Calculated properties

| Crystal | Space group | System | Functional | Remark | Result |
|---|---|---|---|---|---|
| amorphous GaZnO_x (Ga/Zn = 1/5) | - | O atom (bonded to 1 Ga and 2 Zn; to 1 Ga and 3 Zn without the defect; 3.53 Å from the defect) at an O vacancy (charge 0; the missing O was bonded to 4 Zn; nearest metals Zn at 1.5 Å, Zn at 1.7 Å, Zn at 2.4 Å, Zn at 2.9 Å and Zn at 3.0 Å) | HSE06 on r²SCAN geometries | such values missed their lab check; a learned potential made the glass; includes a lasting rearrangement of the glass | quadrupole coupling C_Q of ¹⁷O 4.83 MHz |
| initially bare Si(100), with buckled dimers (p(2×2)), after adding 13.5 F per nm² | - | one impact of a neutral 25 eV H atom, incident along the normal, aimed at a point 0.1 Å from the highest Si atom, on a line that passes 1.30 Å from F 0.8 Å above the top and 1.50 Å from F 0.6 Å above the top, slab at 0 K, at the moment of the greatest force on the projectile | RPBE on r²SCAN geometries | not checked against measurements; the pseudopotentials make the closest collision's repulsion too low; one trajectory, not a mean | potential energy (relative to the slab at rest and the projectile far away) 24.37 eV |
| monoclinic Ga2O3 | - | native oxygen interstitial (O_i), net magnetization 1 μB (q = -1), 0 μB (q = -2), metastable geometry for q = -2 | r²SCAN | one charge is never the lowest (negative U) | mass-weighted displacement ΔQ between the charge states (-1/-2) 4.74 amu^½ Å; largest displacement of an atom between the charge states (-1/-2) 0.35 Å |
| thermal ALD of TiSi2 on Si-terminated C49-TiSi2(021) (axes a < c < b) from TiCpCl3, then Si2Cl6, then H2 | - | doses: 10 Pa for 2 s then 100 Pa for 10 s then 100 Pa for 10 s, with 5 s purges | a mean-field microkinetic model on optB88-vdW//rev-vdW-DF2 (worse than guessing on published processes) | this model missed its lab check; the model has no sink for the precursor's carbon, so any that stays limits growth; no growth of TiSi2, with solid TiC favoured; that may be false, as this functional puts deposition too far uphill | net Si growth per cycle (400 °C) 0.00 atoms/nm²; net Ti growth per cycle (400 °C) 0.00 atoms/nm² |
| gaseous CuCp(NH3) | - | name: ammine(cyclopentadienyl)copper | binary-encounter-Bethe (BEB) theory on G0W0 levels//ωB97X-D3(BJ) | not checked against measurements | peak total electron-impact ionization cross section 20.5 Å²; electron energy at the peak of the ionization cross section 82 eV |
| vapor-phase conversion of GeCl2(CH3)2 and Al(CH3)3 into GeCl(CH3)3 and Al(CH3)2Cl by exchange of ligands | - | - | ωB97M-V//ωB97X-D3(BJ) | not checked against measurements | activation enthalpy at 298 K (from separated reactants, singlet path) 57.0 kJ/mol |
| bare monoclinic HfO2(-111) | - | C atom (bonded to 3 H and Si; one of 3 alike) of intact adsorbed SiHMe3, coverage 0.76 per nm² | r²SCAN ΔSCF on r²SCAN+rVV10 geometries | not checked against measurements | core-level C 1s binding-energy shift (relative to C bonded to 3 H and Si in gaseous SiHMe3) -0.17 eV; initial-state part of the C 1s shift (relative to C bonded to 3 H and Si in gaseous SiHMe3) 0.85 eV; final-state (screening) part of the C 1s shift (relative to C bonded to 3 H and Si in gaseous SiHMe3) -1.02 eV |
| diamond-cubic Ge | - | substitutional platinum impurity (Pt_Ge), at the measured lattice, charge -1, spin 1/2, about Cs symmetry, nucleus: Pt with 4 Ge at 2.37 to 2.39 Å, part of the defect and with the most spin | PBEsol on HSE06 geometries | not a gapped ground state in this method; sensitive to the k-mesh | net spin on the atom (in its Voronoi cell) 0.100 electrons |
| amorphous InZnO_x (In/Zn = 1/2) | - | O atom (bonded to 2 In and 2 Zn; 3.50 Å from the defect) at interstitial H (charge -1; as a hydroxyl; nearest metals Zn at 2.3 Å, Zn at 2.4 Å, In at 2.8 Å, Zn at 3.0 Å and In at 3.0 Å) | r²SCAN | such values missed their lab check; a learned potential made the glass; it may ionize in a larger cell; metals trap two of the electrons, and in HSE06 such forms are almost never as stable as charge +1; the sign means little, as η is near 1 | quadrupole coupling C_Q of ¹⁷O 2.27 MHz; field-gradient asymmetry η 0.93 |
| amorphous InGaO_x (In/Ga = 2/1) | - | In atom (bonded to 5 O at 2.10 to 2.24 Å), sample 8, generated by quenching, no defect introduced | LAK on r²SCAN geometries | such values missed their lab check, which had only other elements; a learned potential made the glass | quadrupole coupling C_Q of ¹¹⁵In 268 MHz |
| β-SiC | - | cobalt incorporated on the silicon sublattice (Co_Si), 3C polytype, charge -1, spin 2, about D2d symmetry, nucleus: C with 4 Si at 1.87 to 1.89 Å, 4.77 Å from the atom with the most spin, mean of 8 alike | HSE06 | - | principal ¹³C hyperfine value (smallest in size) 1.88 MHz; principal ¹³C hyperfine value (middle in size) 1.90 MHz; principal ¹³C hyperfine value (largest in size) 3.37 MHz; core-polarization part of the isotropic ¹³C hyperfine coupling -0.34 MHz |
| bilayer of GaSe-type GaInSe2 (Se-In-Ga-Se from the bottom) on ZrSe2 midway between AbC AbbA and AbC BccB stacking | - | sites labeled bottom to top, uppercase for anions and lowercase for cations, strained to the same lattice parameter | rev-vdW-DF2 | not checked against measurements; sensitive to the choice of valence shells | energy relative to AbC AbbA stacking 23.27 meV per unit cell; interlayer spacing between the facing atomic planes 3.170 Å |
| C | Fd-3m, #227 | boron-magnesium pair (B_C–Mg_C), charge state -1, C_3v symmetry | PBEsol at r²SCAN's lattice | - | mean distance from B to 3 C neighbours (for the defect's B) 1.517 Å |
| bare Cu(111) | - | Sb atom (bonded to 3 N, and to 2 Cu of the surface) of intact adsorbed Sb(NMe2)3, coverage 1.14 per nm² | r²SCAN ΔSCF on r²SCAN+rVV10 geometries | not checked against measurements | core-level Sb 3d5/2 binding-energy shift (relative to Sb bonded to 3 N in gaseous Sb(NMe2)3, after adding the adsorbate-free surface's work function) -1.93 eV; initial-state part of the Sb 3d5/2 shift (relative to Sb bonded to 3 N in gaseous Sb(NMe2)3, after adding the adsorbate-free surface's work function) 0.89 eV; final-state (screening) part of the Sb 3d5/2 shift (relative to Sb bonded to 3 N in gaseous Sb(NMe2)3, after adding the adsorbate-free surface's work function) -2.82 eV |
| amorphous InGaO_x (In/Ga = 1/5) | - | interstitial H (charge 0; as H on metal; nearest metals Ga at 2.1 Å, Ga at 2.1 Å, Ga at 2.6 Å, Ga at 3.0 Å and Ga at 3.1 Å) | HSE06 | not checked against measurements; a learned potential made the glass | energy relative to the mean of the two neighbouring charge states (positive if this form is never stable, counting only the hydride at -1) 2.07 eV |
| AlN(0001) with three OH and one H2O per four outermost Al atoms, one on each | - | Cl atom (bonded to Al; accepting an H bond from O; one of 3 alike) of intact adsorbed AlCl3, surface concentration Γ = 1.00 nm⁻² | PBEsol ΔSCF on r²SCAN+rVV10 geometries | its lab check passed, but had no case like this; the slab has an unscreened polarization field; the surface is metastable, as it has a lower form; the slab's own field lowers the top's lines by roughly 0.55 eV against the substrate's; a bond of the surface opens | core-level Cl 2p3/2 binding energy (from the vacuum level of the adsorbate-free surface, calibrated to one measured line) 202.70 eV |
| tetragonal P4mm PbTiO3(001) ferroelectric capacitor with Pt(001) electrodes under short-circuit boundary conditions | - | 17 cation planes, TiO2-terminated, fcc Pt strained to the film, abrupt single-domain model, Al in place of all the outermost cations at the top interface, polarized toward the top interface | PBEsol on r²SCAN+rVV10 geometries | the same calculation in HSE06 missed its lab check; carriers spilled into the film in r2SCAN+rVV10, so barriers and fields reflect a pinned band edge, not the interface | electron barrier (interface that the polarization points away from) 0.60 eV; electron barrier (interface that the polarization points toward) -0.16 eV; hole barrier (interface that the polarization points away from) 1.06 eV; hole barrier (interface that the polarization points toward) 1.82 eV |
| amorphous multicomponent oxide with In, Ga and Zn cations in a mole ratio of 2:1:2 | - | Ga atom (bonded to 4 O and 1 H; to 4 O without the defect; 1.77 Å from the defect) at interstitial H (charge -1; as H on metal; nearest metals Zn at 1.6 Å, Ga at 1.8 Å, In at 2.8 Å, In at 3.1 Å and In at 3.3 Å) | r²SCAN | not checked against measurements; a learned potential made the glass; usually not the lowest form at this charge; without the cell's charged background, about 0.2 eV higher per unit of positive charge; with the core hole its sign may differ | initial-state Ga 1s binding-energy shift (relative to its element's mean in the defect-free film) -0.21 eV; initial-state Ga 1s binding-energy shift (relative to the same atom without the defect) -0.32 eV |
| the gas-phase abstraction Ti(N(CH3)2)2Cl2 + NH2 → Ti(CH3NCH2)(N(CH3)2)Cl2 + NH3 | - | - | PBE0-D3(BJ)//ωB97X-D3(BJ) | the same calculation in ωB97M-V missed its lab check on activation energies | activation enthalpy at 298 K (from separated reactants, doublet path) -9.5 kJ/mol |
| product-side complex on the gas-phase ligand-exchange pathway from InCl3 + In(CH3)3 to In(CH3)Cl2 + In(CH3)2Cl | - | S = 0 | ωB97M-V//ωB97X-D3(BJ) | not checked against measurements | enthalpy at 298 K relative to the separated reactants -197.1 kJ/mol |
| the gas-phase dissociation PCl2(hmds)⁺ → PCl(hmds) + Cl⁺ | - | hmds: bis(trimethylsilyl)amido | ωB97M-V//ωB97X-D3(BJ) | not checked against measurements | dissociation energy at 0 K 8.23 eV |
| (110) surface of MgF2 | - | ligand transfer F* + HCOOH → HCOO* + HF, which hands HCOO to a top Mg atom (originally bonded to 5 F), 1.58 nm^2 surface supercell | r²SCAN+rVV10 | - | length of the new O-Mg bond in the product 2.04 Å |
| surface step Ir(CH2CHCH2)(CO)3* + O* → Ir(CO)3* + CH2CH(CH2)O* on the (100) face of iridium | - | - | harmonic transition-state theory on RPBE//rev-vdW-DF2 | no saddle was found on the path | log10 of the forward rate constant in s⁻¹ (200 °C, per site at unit coverages) -9.4; log10 of the forward rate constant in s⁻¹ (300 °C, per site at unit coverages) -5.2; log10 of the forward rate constant in s⁻¹ (400 °C, per site at unit coverages) -2.1; log10 of the backward rate constant in s⁻¹ (300 °C, per site at unit coverages) -7.0 |
| Ag_3 on single-layer MoSe2 | - | without surface reaction | PBEsol | the same calculation in r2SCAN+rVV10 missed its lab check; the program warned about an electronic state | energy of the heaped or upright form less the flat-lying form -0.27 eV |
| reaction Ru(acac)2(CO)2(g) + AlH(CH3)2(g) → RuAl(s) + 2 CHCCCH(g) + 6 CO(g) + 17/2 H2(g) | - | acac: acetylacetonate | ωB97M-V with measured sublimation enthalpies and rev-vdW-DF2's formation energy of the solid | this method missed its lab check | reaction enthalpy at 298 K 13.26 eV |
| NbOI2-structured monolayer ZrOI2 | - | initialized with a polar distortion and relaxed | r²SCAN+rVV10 | this method missed its lab check; it has no polar well | polar displacement of the metals along the metal-oxygen chain axis 0.000 Å |
| OH-terminated amorphous InGaZnO4 (6.9 OH nm⁻²) | - | surface O atom (bonded to Ga, and to Hf of the adsorbate; 0.3 Å below the adsorbate-free surface's top heavy atom) beside the adsorbed product of the step O-H* + O-Hf(NEtMe)3* → (O)2Hf(NEtMe)2* + HNEtMe (earlier: Hf(NEtMe)4 binds at O-H and loses NEtMe as HNEtMe), surface concentration Γ = 0.86 nm⁻² | PBEsol ΔSCF on r²SCAN+rVV10 geometries | its lab check passed, but had no case like this; one small patch, and a learned potential made the glass; the surface is metastable, as it has a lower form; the product may have lower forms | core-level O 1s binding energy (from the vacuum level of the adsorbate-free surface, calibrated to one measured line) 534.57 eV; core-level O 1s binding-energy shift (relative to the substrate's own line) -0.07 eV |
| amorphous InZnO_x (In/Zn = 1/3) | - | O atom (bonded to 1 In and 2 Zn at 1.95 to 2.12 Å), sample 7, generated by quenching, no defect introduced | LAK on r²SCAN geometries | such values missed their lab check; a learned potential made the glass; the sign means little, as η is near 1 | quadrupole coupling C_Q of ¹⁷O -2.24 MHz |
| amorphous multicomponent oxide with In, Ga and Zn cations in a mole ratio of 10:1:1 | - | O atom (neighbours In at 2.16 Å (which has 5 O), In at 2.18 Å (5 O), Zn at 2.22 Å (5 O), In at 2.29 Å (6 O); 2.15 Å from the defect) at an O vacancy (charge +2; the missing O was bonded to 2 In and 1 Zn; nearest metals Zn at 1.7 Å, In at 2.5 Å, In at 2.6 Å, In at 3.4 Å and In at 3.5 Å), spectral broadening 1 eV, measured ZnO peak used as the energy calibration standard | r²SCAN with a full core hole | such values missed their lab check; a learned potential made the glass | onset of the O K-edge absorption (where the cross-section reaches 0.25 Mb) 531.18 eV; centroid of the O K-edge absorption (over 528 to 548 eV) 537.94 eV; peak energy of the O K-edge absorption (1st of 3 peaks) 532.9 eV; peak energy of the O K-edge absorption (2nd of 3 peaks) 537.2 eV; peak energy of the O K-edge absorption (3rd of 3 peaks) 539.2 eV |
| hydroxylated α-cristobalite SiO2(101) (single silanols, 4.9 OH/nm²) | - | C atom (in C10H10LaO3; bonded to H and 2 C; C-C 1.38 to 1.42 Å) of the adsorbed product of the step O-La(C5H5)2* + O3 → O-La(C5H5)(C5H5O3)* (earlier: LaCp3 binds at O-H and loses Cp as CpH), surface concentration Γ = 0.61 nm⁻² | r²SCAN on r²SCAN+rVV10 geometries | the product may have lower forms | Bader charge of C (ground state) -0.09 e |
| TiC | Fm-3m, #225 | vanadium incorporated on the titanium sublattice | optB86b-vdW on r²SCAN geometries | not checked against measurements | solution energy (against bulk V and bulk Ti) 0.72 eV |
| W diffusion along the [1-210] symmetric tilt boundary with a (10-12) boundary plane in hcp Ru | - | - | PBEsol | the same calculation in r2SCAN missed its lab check | segregation energy from its most stable site in bulk Ru (negative if bound) -0.25 eV |